First-principles data

CoLa<sub>6</sub>PdPt<sub>2</sub> (space group R3)
functional: r2SCAN
Pd quadrupolar coupling constant C<sub>Q</sub> (absolute value): 105 MHz
Pd NQR frequency ν<sub>NQR</sub> (highest line): 31.4 MHz

CoMoNb<sub>6</sub> (space group I4/mmm)
functional: r2SCAN
Co quadrupolar coupling constant C<sub>Q</sub> (absolute value): 8.23 MHz
Co NQR frequency ν<sub>NQR</sub> (highest line): 1.76 MHz